Computed values

Formula, Symmetry, System, measured, Theory, Remark, Result
AgCuZnGeTe4, I-4, -, -, hybrid DFT (HSE06), with a line 97% as strong at 222 cm⁻¹, HSE06 frequency of the most intense IR mode 175 1/cm
K2CdO2, Pbcn, -, -, DFT (r2SCAN), -, shear modulus 18 GPa; Young's modulus 48 GPa
Rb2HgSnTe4, I-42m, -, -, r2SCAN+rVV10, -, "κ_L along a at 300 K (BTE, r2SCAN) 0.53 W/m-K; κ_L along b at 300 K (r2SCAN, phonon BTE) 0.53 W/m-K; c-axis lattice thermal conductivity at 300 K from the Boltzmann transport equation with r2SCAN 0.95 W/m-K; Λ_50 at 300 K (phonon BTE, r2SCAN) 14.7 nm; isotopically pure average lattice thermal conductivity at 300 K (r2SCAN, BTE) 0.68 W/m-K; four-phonon contribution to the total scattering rate of heat-carrying phonons at 300 K (BTE, r2SCAN) 12.1 %"
Sr2MgGe3, Pnma, -, -, DFT (r2SCAN), -, net magnetization 0.00 μ_B/atom
YCo3Ni2, P6/mmm, -, -, r2SCAN+DMFT at 600 K with a fixed double counting, -, "daylight transmittance of a 10 nm film of the metal from dynamical mean-field theory 24 %; E_g from paramagnetic DMFT optics 0.0 eV; conductivity spectral weight from 0 to 0.5 eV in DMFT, normalised to its band-theory value 85 %; DMFT absorption coefficient at 5000 nm 38.7 per μm; R(5000 nm) from DMFT 89 %; α_sol (flat surface, DMFT) 35 %"
Fe5Co6Al, Immm, (123) surface, -, DFT (r2SCAN), -, surface formation energy 2.66 J/m²
ordered InAs0.25P0.75, I-42m, -, -, an optimally tuned hybrid with spin-orbit coupling, -, calculated band gap E_g 1.09 eV
SmPd2Ga2, I4/mmm, -, -, DFT (r2SCAN), -, density ρ 8.97 g cm⁻³; decomposition energy ΔE_d (compound minus competing phases) 26 meV atom⁻¹; DOS at the Fermi level 0.67 per eV per atom
Nb3B2(210), P4/mbm, -, Nb3B2 (P4/mbm): work function = 3.37 eV (298 K), DFT (r2SCAN), -, electron work function 4.39 eV
HfZr3O, Pm-3m, -, -, r2SCAN with the coupling to phonons, -, γ (r2SCAN) 11.38 mJ/(mol K²)
gallium (Ga), C2/c, (021) slab, "Ga (Cmce): work function = 4.32 eV (polycrystal, photoelectric effect)", DFT (r2SCAN), -, electron work function 4.04 eV
Ba3Sc2O6, I4/mmm, -, -, perturbation theory (r2SCAN), -, clamped-ion permittivity ε_∞ used for AMSET transport calculations 4.0